Q: What does GGA-PBEsol give for tetragonal Mo3Sn in P4/mmm, tetragonal?
A: The computed band-gap energy is 0.00 eV.

Q: What does GGA-PBEsol give for Ta7Mo in Cmmm (-0.8% biaxial strain in the (010) plane)?
A: The computed band-gap energy is 0.00 eV.